Crystal; Symmetry; Case; Functional; Remark; Result
ordered Ge0.75Si0.25; P3m1; neutral Si-site vacancy (V_Si) (site 1 of 3), calculated in a cell of 36 atoms; DFT (PBE); -; "average outward relaxation of the first-neighbor shell around the defect -0.256 Å; displacement d_max of the most displaced host atom 0.273 Å"
tetradymite-type Sb2SeTe2; R-3m; sheet, 3 layers; hybrid DFT (HSE06); -; E_vac − E_VBM 4.76 eV
BaPbS2O8; Pmc21; -; MACE-MPA-0 (machine-learned potential); -; enthalpy of formation -2.02 eV atom⁻¹
YInAl2O6; R32; -; MACE-MPA-0 (machine-learned potential); -; enthalpy of formation -2.88 eV atom⁻¹
ZrGeSi2N4O2; P1; -; DFT (PBE); doubtful: it includes the strain energy of another functional's geometry; ΔH_mix relative to GeSiN2O (Cm) and ZrSiN2O (Cm) 23.88 meV/atom
ordered Ga0.5Al0.5Te; P3m1; 2D slab, 1 layer thick; PBE+D3(BJ); -; cleaving energy 0.30 J/m²
ordered Sc0.75Ga0.25N; Pm-3m; -; PET-OMAD-S (machine-learned potential); -; ΔH_mix relative to ScN (Fm-3m) and GaN (Fm-3m) 66.03 meV/atom
α-BiLi; -; (110) slab, t_film = 11.8 Å; DFT (PBEsol); -; specific surface energy 0.43 J/m²